Within r2SCAN+rVV10, La2CCl2 (P-3m1) is found to have a formation energy of -1.68 eV/atom. Within r²SCAN, the (101) surface plane of orthorhombic Hf3Pt3CuInSn2 (No. 44) is found to have a surface energy per unit area of 1.63 J m-2. Within r²SCAN, Y2Pt3Ga3 (Im-3m) is found to have a formation energy of -0.96 eV/atom. The (011) surface plane of orthorhombic cadmium zinc oxide (Cd3ZnO4) (No. 31) was studied in r²SCAN, where its surface energy per unit area equals 0.97 J m-2. Within r2SCANh, monoclinic Ga2Si2O7 (No. 14) is found to have a volume per atom of 10.7 Å^3/atom. rhombohedral cesium praseodymium telluride (CsPrTe2) (No. 166) was studied in r2SCAN+rVV10, where its volume per atom equals 41.9 Å^3/atom. orthorhombic yttrium aluminum chromium fluoride (Y2AlCr2F15) (No. 32) was studied in r²SCAN (remark: the magnetic order is undecided), where its magnetic moment equals 0.00 μ_B/atom. Within RPBE, the (301) surface plane of tetragonal Ni8Pt intermetallic (No. 139) is found to have a RPBE-calculated hydrogen adsorption energy ΔE_H* of -0.41 eV, a RPBE-calculated oxygen adsorption energy ΔE_O* of 0.30 eV and a hydrogen adsorption energy minus oxygen adsorption energy calculated with the RPBE functional of -0.71 eV. Within r²SCAN, cubic palladium mercury boride (Pd6Hg2B) (No. 225) is found to have a formation energy of -0.30 eV/atom. Within r²SCAN, the (001) surface of LaScCCl2 (P21/m) is found to have a surface energy per unit area of 0.03 J m-2. Within r2SCAN+D4, monoclinic gallium aluminum iridium telluride (GaAlIr2Te8) (No. 3) is found to have a mass density of 8.12 g/cm^3, a formation energy with respect to competing phases of 77 meV atom⁻¹ and a DOS at the Fermi level of 0.36 per eV per atom. MgHg3Se4 (P-43m) was studied in r2SCANh, where its calculated Eg^dir equals 0.76 eV, its mass density equals 6.87 g/cm^3 and its formation energy with respect to competing phases equals 11 meV atom⁻¹. tetragonal cobalt ruthenium aluminum silicide (CoRuAlSi) (No. 129) was studied in r²SCAN, where its formation energy equals -0.62 eV/atom. Experiment gives CO2 (solid, Pa-3) a density of 1.53 g/cm³ (solid). tetragonal carbon dioxide (No. 136) was studied in r2SCAN+rVV10, where its mass density equals 1.81 g/cm^3, its formation energy with respect to competing phases equals 9 meV atom⁻¹ and its cohesive energy (E_coh) equals 5.84 eV/atom. orthorhombic Bi5O7I (No. 73) was studied in r2SCAN+rVV10, where its magnetic moment equals 0.00 μ_B/atom. tetragonal Ho5Pt3 intermetallic (No. 130) was studied in GGA-PBEsol, where its volume per atom equals 23.1 Å^3/atom. tetragonal actinium nickel carbide (AcNiC2) (No. 129) was studied in r²SCAN, where its calculated band-gap energy equals 0.00 eV. Within r²SCAN, rhombohedral strontium platinum oxide (SrPtO3) (No. 148) is found to have an elongation of the equilibrium morphology of 1, a flatness of the equilibrium crystal habit of 1.41, a largest {hkl} Wulff area fraction of 35 %, an average surface energy of the equilibrium crystal shape of 0.88 J m-2, a formation energy of a 5 nm nanoparticle of -1.516 eV/atom and a particle sphericity from the Wulff construction of 0.91. tetragonal iridium aluminum hydride (Ir16Al16H) (No. 139) (spin-restricted) was studied in r²SCAN, where its volume per atom equals 13.2 Å^3/atom. Within HSE, CaNdAlO4 (Cmmm) (remark: 4f levels left out) is found to have a calculated band-gap energy of 4.77 eV. Within r²SCAN, the neutral O vacancy in tetragonal BaSr3Ga2Nb2O12 (No. 129) (O-rich limit) is found to have a formation energy of 5.56 eV. Within the study of a defect (r2SCAN+rVV10, along one configuration coordinate), a Zn-for-Ga substitution in triclinic GaC2H6TeI (No. 1) is found to have a room-temperature linewidth of the acceptor emission band of 0.22 eV. Within RPBE, the (010) surface plane of monoclinic manganese mononitride (No. 5) is found to have a RPBE-calculated hydrogen adsorption energy ΔE_H* of -0.67 eV, a RPBE-calculated adsorption energy E_ads for OH of -0.35 eV and a RPBE adsorption energy of H relative to that of OH of -0.31 eV. triclinic strontium germanate (No. 2) was studied in r²SCAN, where its shear elastic modulus equals 32 GPa and its Young's modulus (Y) equals 86 GPa. Within r²SCAN, tetragonal titanium zinc germanide (TiZnGe) (No. 139) is found to have a volume per atom of 15.4 Å^3/atom. Within r²SCAN, La2Al2B9 (I4/mmm) is found to have a bulk modulus K of 141 GPa. Within optB86b-vdW, trigonal cesium oxide (No. 164) is found to have a magnetic moment of 0.00 μ_B/atom. Within r²SCAN, tetragonal NaCa14Ru(O2)16 (No. 139) is found to have a mass density of 3.46 g/cm^3 and a cohesive energy (E_coh) of 4.50 eV/atom. Within HSE, GdIn23As8Se24 (Cm) is found to have a calculated band-gap energy of 0.89 eV. monoclinic palladium aluminum fluoride (PdAl2F8) (No. 12) was studied in r²SCAN, where its volume per atom equals 12.9 Å^3/atom. Within r²SCAN, monoclinic V6CN (No. 15) is found to have a volume per atom of 11.5 Å^3/atom. Within r²SCAN, tetragonal scandium silicide (Sc3Si2) (No. 127) (remark: the magnetic order is undecided) is found to have a largest site-resolved magnetic moment of 0.14 μ_B, a volume magnetization μ0M of 0.07 T, a magnitude of the spin polarisation P at the Fermi energy of 9 % and an energy advantage of parallel spin alignment over the best alternative arrangement of 2 meV per magnetic atom.